C10H17AuCuN6O (P-1, #2) / r²SCAN+rVV10 / absolute value of the nuclear quadrupole coupling constant of oxygen 6.65 MHz / highest ν_NQR(O) 1.78 MHz